Computed values

## ThPtIn (P6̄2m), (101̄0)-oriented surface, film thickness 13.0 Å
N12 results
N(E) within ~0.2 eV of EF: 0.728 states/eV per atom